First-principles data

compound	space group	system	theory	result
NiMoF6	R-3, no. 148	-	r2SCAN	D_calc 4.43 g cm⁻³; energy above the convex hull of competing phases -33 meV atom⁻¹; cohesive energy (E_coh) 4.48 eV per atom
Lu2Ni2Zn	Immm, no. 71	-	r2SCAN	D_calc 10.34 g cm⁻³; energy above the convex hull of competing phases -19 meV atom⁻¹; cohesive energy (E_coh) 4.37 eV per atom; DOS at EF 0.51 per eV per atom
tau-boride Nb2Ni21B6	-	-	r2SCAN	cell volume per atom 9.8 Å³/atom
GdAlWO6	Pna2_1, no. 33	-	HSE06	calculated minimum vertical gap between the valence and conduction bands 5.01 eV; D_calc 7.65 g cm⁻³
Sr3Fe2O5(OH)4	P1, no. 1	-	r2SCAN+rVV10	max. atomic moment 3.57 μ_B; μ0M 0.00 T; ferromagnetic stabilization energy relative to the lowest competing magnetic order -5 meV per magnetic atom
GdBrCl	R3m	-	r2SCAN+rVV10	D_calc 5.42 g cm⁻³; cohesive energy (E_coh) 4.56 eV per atom
ZrCuZn	Imma, no. 74	-	r2SCAN	D_calc 7.67 g cm⁻³; energy above the convex hull of competing phases 33 meV atom⁻¹; cohesive energy (E_coh) 3.93 eV per atom; DOS at EF 0.59 per eV per atom
BeB4O4N2	C222, no. 21	-	r2SCAN	calculated bandgap 5.92 eV
MgPt(CN)2	C2/c, no. 15	-	PBEsol	net magnetic moment μ 0.00 μB/atom
FeCrO3	R-3, no. 148	start: HSE06	spin-polarised G0W0@HSE06	height of the lowest empty d state above the conduction band bottom from one-shot GW on top of HSE06 0.00 eV
RbLiLu2S4	R-3m, no. 166	gap: HSE06, wavelength: 589, thickness: 500	an independent-particle absorption spectrum (r2SCAN+rVV10, shifted to HSE06's gap)	Abbe value 17.4
Ba2Cu2H5Br	P63/mmc	-	r2SCAN+rVV10	D_calc 4.42 g cm⁻³; energy above the convex hull of competing phases 117 meV atom⁻¹; cohesive energy (E_coh) 3.19 eV per atom
LiSc6Mg	P-6m2, no. 187	-	PBE	net magnetic moment μ 0.00 μB/atom
Rb2NiCl6	P63mc	-	r2SCAN	high-frequency dielectric constant ε∞ (r2SCAN) 4.48
LaNi2Zn	R-3m, no. 166	-	r2SCAN	net magnetic moment μ 0.00 μB/atom
LiVF3	P2_1/c, no. 14	-	r2SCAN+rVV10	D_calc 3.73 g cm⁻³; energy above the convex hull of competing phases 43 meV atom⁻¹; cohesive energy (E_coh) 4.91 eV per atom
Li2ReI6	P-62m, no. 189	-	r2SCAN+rVV10	net magnetic moment μ 0.00 μB/atom
GdPtCu4	F-43m	-	PBE	max. atomic moment 7.00 μ_B; μ0M 0.96 T; unsigned degree of spin polarisation at EF 13 %; ferromagnetic stabilization energy relative to the lowest competing magnetic order 11 meV per magnetic atom
Tl3PS4	R3m, no. 160	-	r2SCAN	net magnetic moment μ 0.00 μB/atom
W3MnB4	Pmm2	no spin	r2SCAN	ΔEf -0.30 eV per atom
Fe2ScF9	P-3m1, no. 164	-	r2SCAN+U fit to orders, mean field	MFA antiferromagnetic transition temperature T_N by energy-mapping analysis 335 K
CdIn2Se4	I-42m	-	r2SCAN	ΔEf -0.74 eV per atom
FeBe3	P3m1, no. 156	-	r2SCAN	max. atomic moment 2.39 μ_B; μ0M 0.00 T; unsigned degree of spin polarisation at EF 0.0 %; ferromagnetic stabilization energy relative to the lowest competing magnetic order -12 meV per magnetic atom
Li3AlHfO5	Cm, no. 8	-	HSE06	calculated minimum vertical gap between the valence and conduction bands 5.57 eV